Calculated properties

* Cs2PbBr4 in C2/m, #12, (1 0 0) face, slab thickness = 12.5 Å: PET-OMAD-S (machine-learned potential) surface energy 0.12 J/m2
* Ag5Cu in P-3m1, #164, (10-10) face, slab thickness = 12.3 Å: DFT (r2SCAN) surface energy 1.00 J/m2
* ZrPd6Au2 in C2/m, (100) surface, 16.8 Å film: HISS (remark: doubtful: it includes the strain energy of another functional's geometry) surface energy 1.51 J/m2
* Sr3Cu2Ga7 in C2/m, #12, (1 0 0) face, slab thickness = 13.7 Å: optB88-vdW (remark: doubtful: it includes the strain energy of another functional's geometry) surface energy 0.85 J/m2
* CdHg3Te4 in R3m, (11-20) surface, 11.5 Å film: PET-OMat-S (machine-learned potential) surface energy 0.12 J/m2
* MnCo5Zn2 in I4/mmm, #139, (1 0 0) face, slab thickness = 8.0 Å: DFT-PBEsol surface energy 2.25 J/m2
* ZrCoCu2 in I4/mmm, #139, (1 0 0) face, slab thickness = 5.4 Å: PET-OMat-S (machine-learned potential) surface energy 2.05 J/m2
* NaGeP in P63mc, #186, (11-20) face, slab thickness = 9.0 Å: DFT-PBEsol surface energy 0.77 J/m2
* ordered HgSe0.4Te0.6 in I-4m2, #119, (1 0 0) face, slab thickness = 9.0 Å: DFT-PBEsol surface energy 0.17 J/m2
* ScNb2O6 in P21/c, #14, (0 0 1) face, slab thickness = 5.7 Å: SevenNet-l3i5 (machine-learned potential) surface energy 0.80 J/m2
* V7W6 in R-3m, #166, (10-11) face, slab thickness = 4.2 Å: PET-OMat-S (machine-learned potential) surface energy 2.88 J/m2
* ordered Ga0.5Al0.5As0.5Sb0.5 in Pmm2, #25, (0 1 0) face, slab thickness = 18.8 Å: SevenNet-l3i5 (machine-learned potential) surface energy 0.48 J/m2
* IrAg2Zn8 in Immm, #71, (0 0 1) face, slab thickness = 11.4 Å: SevenNet-0 (machine-learned potential) surface energy 0.81 J/m2
* In2S in P31m, #157, (10-10) face, slab thickness = 17.1 Å: DFT (r2SCAN) surface energy 0.25 J/m2
* Y2IrSi in Amm2, #38, (0 1 0) face, slab thickness = 10.3 Å: DFT (r2SCAN) surface energy 1.45 J/m2
* BaCu8P4 in P-1, (100) surface, 10.1 Å film: DFT-PBEsol surface energy 1.12 J/m2
* FeRhCu2 in I-4m2, #119, (1 0 0) face, slab thickness = 7.3 Å: hybrid DFT (HSE06) (remark: doubtful: it includes the strain energy of another functional's geometry) surface energy 1.82 J/m2
* Mn4FePtNi4 in P4mm, #99, (1 1 0) face, slab thickness = 8.2 Å: PET-OMat-S (machine-learned potential) surface energy 1.85 J/m2
* UB12 in Fm-3m, (001) surface, 3.7 Å film: HISS (remark: doubtful: it includes the strain energy of another functional's geometry) surface energy 4.14 J/m2
* CaIr4Si2 in P42/mnm, (001) surface, 5.7 Å film: DFT (r2SCAN) surface energy 2.26 J/m2
* Pd3Zn2O8 in C2/m, #12, (1 1 0) face, slab thickness = 10.0 Å: DFT-PBEsol surface energy 1.31 J/m2
* Ga2AlBAs4 in R3m, (11-20) surface, 9.6 Å film: DFT (LDA) (remark: doubtful: it includes the strain energy of another functional's geometry) surface energy 0.70 J/m2
* In2Te in P-3m1, #164, (0001) face, slab thickness = 5.5 Å: DFT-PBEsol surface energy 0.36 J/m2
* NiWO4 in P21/c, #14, (0 0 1) face, slab thickness = 10.0 Å: PBEsol+U (remark: doubtful: it includes the strain energy of another functional's geometry) surface energy 1.07 J/m2